Calculated properties

- Pb at the Mo Σ3 (112) symmetric tilt GB with [1-10] tilt axis (bcc), solute coverage of one atom per 0.73 nm²: RPBE (remark: the same calculation in r2SCAN missed its lab check) segregation energy from a substitutional site in bulk Mo (negative if bound) (most stable site) -0.38 eV